Crystal & Case & Method & Remark & Result \\
\hline
hydrogen-passivated Si(100)-2×1 surface with one hydrogen atom on each dimer atom & etch step (*Si)2(*SiH)SiF + HF(g) → (*Si)(*SiH)SiF2 + *SiH (HF breaking the Si-Si back bond; doped with P; P in place of a subsurface Si, two bonds from the site), 1.18 nm² cell & RPBE//r2SCAN+rVV10 & r2SCAN+rVV10 missed its lab check on barriers; a state is metallic, and so sensitive to the k-mesh; for very heavy doping, and the dopant's effect is uncertain by about 0.1 eV & activation barrier relative to the adsorbed reactants 1.62 eV; saddle-point energy relative to the separated-reactant asymptote 1.56 eV; energy barrier for the reverse reaction 1.74 eV \\
hydroxylated (101) surface of α-cristobalite SiO2, 4.9 OH nm⁻², all single silanols & reaction O-CrO2Cl* + H2O → O-CrO2(OH)* + HCl (co-reactant's ligand exchange; following O-H* + CrO2Cl2 → O-CrO2Cl* + HCl; the grafted Cr is bonded to one O of the surface), 1.63 nm² cell & r2SCAN+rVV10 & this method missed its lab check on barriers & activation barrier relative to the adsorbed state 0.79 eV; ΔE_TS with reactants at infinite separation as reference 0.11 eV; backward barrier from the adsorbed products 0.27 eV; energetic span of the reaction path, desorption included (largest rise from any state to a later one) 0.89 eV \\
a-Si3N4 surface at coverages of 4.3 nm⁻² for NH2 and 4.3 nm⁻² for NH & etch step (*N)SiF3 + HF(g) → *NH + SiF4(g) (HF breaking the last Si-N back bond; once the site has reacted with 2 HF), at the Si that starts bonded to F at 1.58, F at 1.58, F at 1.58 and N at 1.67 Å, whose 1.67 Å bond breaks, 1.16 nm² cell & RPBE//r2SCAN+rVV10 & r2SCAN+rVV10 missed its lab check on barriers; a higher saddle may lie on the way; its edge-sharing tetrahedra may be unusually reactive; one patch of a glass that a learned potential made; one site of one small amorphous model; the surface is metastable, as it has a lower form & activation barrier relative to the adsorbed reactants 1.40 eV; saddle-point energy relative to the separated-reactant asymptote 0.92 eV; backward barrier from the surface-bound products 1.25 eV \\